Calculated properties

a (11-21) grain boundary in Ru with a vacancy at the tight site was studied in PET-MAD (a learned potential), where its grain boundary segregation energy per defect equals -0.846 eV and its excess volume per unit grain boundary area equals 0.410 Å.
a co-doped Ru (20-21) grain boundary (O at interstitial position 1, H at interstitial position 3, Cl on the large-volume substitutional site) was studied in PET-MAD (a learned potential), where its grain boundary segregation energy per defect equals -0.978 eV and its excess volume per unit grain boundary area equals 1.10 Å.
a Σ3 twist (110) grain boundary in Mo with S in hole 1 and S for its roomy atom, in a 2-fold cell was studied in PET-MAD (a learned potential), where its grain boundary segregation energy per defect equals -0.666 eV, its grain boundary energy per unit area equals 0.146 J m-2 and its excess volume per unit grain boundary area equals 0.623 Å.
Within PET-MAD (a learned potential, unrelaxed), the S-doped a-Ti0.50(Si,Ge)0.50/Si0.5Ge0.5 contact (sample 19, dopant on Ge site 3 in plane 1, next to 1 Ti, 2 Ge and 1 Si) is found to have an E_seg relative to the bulk of -1.61 eV.